Calculated properties

Formula  Case  Functional  Remark  Result
β-Si3N4(0001) with NH2 and NH coverages of 6.0 and 6.0 nm⁻²  etch step (*N)2(*NH)Ti(NH2) + HF(g) → (*N)2(*NH)TiF + NH3(g) (HF replacing NH2; Ti in place of the reacting Si atom), periodic slab with a lateral area of 1.50 nm²  r2SCAN+rVV10  a proton is already shared or passed in the adsorbed state  ΔZPE_ads (before reaction) 0.15 eV
hydroxylated bixbyite Y2O3(111), with 3.1 bridging OH per nm²  reaction OH* + N2H4 → NHNH2* + H2O (surface group's replacement), periodic cell with a 1.94 nm² cross section  r2SCAN+rVV10  -  ΔE_ZPE for reactant adsorption before reaction 0.02 eV; reaction zero-point energy change ΔZPE (infinitely separated reactants to infinitely separated products) -0.12 eV
otherwise H-covered Ge(110)  reaction SbCl3(g) → SbCl2* + Cl* (dissociative adsorption) at two bonded surface atoms (bare Ge and bare Ge), 1.36 nm² cell  r2SCAN+rVV10  -  ΔE_ZPE of adsorption, prior to reaction 0.01 eV; change in the product's energy relative to the separated reactants on including ZPE 0.03 eV
OH-terminated β-Ga2O3(010) with 5.8 terminal OH/nm² plus 5.8 bridging OH/nm²  reaction O-H* + GaMe2(OiPr) → O-GaMe(OiPr)* + CH4 (first ligand exchange), 1.37 nm² slab cell  r2SCAN+rVV10  -  ΔE_ZPE of adsorption, prior to reaction 0.07 eV
GaN(10-10) (clean surface)  etch step SOCl2(g) → Cl (on 1 Ga) + SOCl (on 1 Ga and 1 N) (SOCl2 breaking its S-Cl bond), periodic slab with a lateral area of 0.99 nm²  r2SCAN+rVV10  -  ΔZPE_ads (before reaction) 0.02 eV
diamond(111):H, one H on each outermost C  etch step (*C)3CH + I(g) → (*C)3C• + HI(g) (I• taking H), lateral cell area of 0.88 nm²  r2SCAN+rVV10  the gas has taken charge in one state, which semilocal DFT tends to put too low; without the halogen atom's spin-orbit coupling  zero-point vibrational energy correction to the adsorption energy before reaction -0.01 eV
bare α-Al2O3(1-102) slab  etch step *Al + *OH + HCl(g) → *Al-Cl + H2O(g) (HCl turning OH into H2O; once the site has reacted with 1 HCl), periodic slab with a lateral area of 1.22 nm²  r2SCAN+rVV10  -  ΔZPE_ads (before reaction) 0.06 eV; ZPVE term in ΔE_r (sep. reactants → sep. products) 0.01 eV
bare MgO film surface, (100) orientation  reaction H2S → SH* + H* (dissociative adsorption), 1.41 nm² slab cell  r2SCAN+rVV10  -  ΔE_ZPE of adsorption, prior to reaction 0.04 eV; change in the product's energy relative to the separated reactants on including ZPE 0.10 eV
AlN(10-10), with one NH2 on each top Al and one H on each top N  reaction N-AlMeCl* + NH2 → N-AlMe(NH2)* + Cl (ligand's substitution by a radical; following N-H* + AlMe2Cl → N-AlMeCl* + CH4; the grafted Al is bonded to one N and one NH2 of the surface), 0.93 nm² cell  r2SCAN+rVV10  no other adsorption site was searched  ΔE_ZPE for reactant adsorption before reaction 0.03 eV
clean Si(001)-2×1  reaction Si3H8(g) → SiH(SiH3)2* + H* (dissociative adsorption) at facing atoms of two dimer rows (bare Si and bare Si), 2.36 nm² cell  r2SCAN+rVV10  -  ΔE_ZPE for reactant adsorption before reaction 0.00 eV
hydroxylated m-ZrO2(-111) with 4.5 bridging OH per nm²  reaction O-H* + HfCp(NMe2)3 → O-Hf(C5H5)(NMe2)2* + HNMe2 (first ligand exchange), periodic cell with a 1.33 nm² cross section  r2SCAN+rVV10  includes a rearrangement of the surface  ΔE_ZPE for reactant adsorption before reaction 0.00 eV
(01-12) surface of InF3  ligand transfer F* + TiCl4 → Cl* + TiFCl3, which hands Cl to a top In atom (originally bonded to 6 F; already with 2 Cl in place of as many F), lateral cell area of 1.17 nm²  r2SCAN+rVV10  -  zero-point vibrational energy correction to the adsorption energy before reaction 0.04 eV